Calculated properties

Within r²SCAN, GdBN$_{2}$ (R$\bar{3}$c, No. 167) (remark: the magnetic order is undecided) is found to have a net spin moment of 0.0 μ_B/atom. Within r²SCAN, the calcium gallium nitride Ca$_{3}$Ga$_{3}$N$_{5}$ (P$\bar{1}$, No. 2) is found to have a net spin moment of 0.0 μ_B/atom.